Calculated properties

binary-encounter-Bethe (BEB) theory on Hartree-Fock orbitals with an ωB97M-V threshold run on gaseous FNO2, name: nitryl fluoride (remark: not checked against measurements) finished: total EI cross section (15 eV) = 0.0658 Å²
binary-encounter-Bethe (BEB) theory on G0W0 levels//ωB97X-D3(BJ) run on gaseous NiF2, name: nickel difluoride (remark: not checked against measurements) finished: total EI cross section (15 eV) = 0.110 Å², total EI cross section (20 eV) = 1.04 Å², total EI cross section (30 eV) = 2.63 Å², total EI cross section (50 eV) = 4.36 Å², total EI cross section (70 eV) = 5.14 Å², total EI cross section (100 eV) = 5.59 Å²
binary-encounter-Bethe (BEB) theory on G0W0 levels//ωB97X-D3(BJ) run on gaseous AlHFCl, name: chlorofluorohydridoaluminium (remark: not checked against measurements) finished: total EI cross section (15 eV) = 0.610 Å², total EI cross section (20 eV) = 2.34 Å², total EI cross section (30 eV) = 4.77 Å², total EI cross section (50 eV) = 6.77 Å², total EI cross section (70 eV) = 7.23 Å², total EI cross section (100 eV) = 7.09 Å²
binary-encounter-Bethe (BEB) theory on G0W0 levels//ωB97X-D3(BJ) run on gaseous BH2(OH), name: hydroxyborane (remark: not checked against measurements) finished: total EI cross section (15 eV) = 0.284 Å², total EI cross section (20 eV) = 1.21 Å², total EI cross section (30 eV) = 2.73 Å², total EI cross section (50 eV) = 4.06 Å², total EI cross section (70 eV) = 4.43 Å², total EI cross section (100 eV) = 4.41 Å²